Computed values

B2NP (#115) by GFN1-xTB (tight binding) (remark: without LO-TO splitting) => highest optical phonon frequency at Γ 909 cm-1
intermetallic HfV2Rh9 (#164), (0001) plane strained biaxially by +0.8% by DFT (r2SCAN) (remark: without LO-TO splitting) => highest optical phonon frequency at Γ 260 cm-1
FeB-type MnB (Pnma) by DFT (PBEsol) (remark: without LO-TO splitting) => highest optical phonon frequency at Γ 780 cm-1
ordered Hf1.5Zr0.5Sn (#115) by DFT (r2SCAN) (remark: without LO-TO splitting) => highest optical phonon frequency at Γ 232 cm-1